Simulation summary

## NbVNi [Amm2]
DFT-r2SCAN results
V/N: 13.8 Å^3/atom

## ZrZnAl [P63/mmc]
DFT-r2SCAN results
V/N: 17.4 Å^3/atom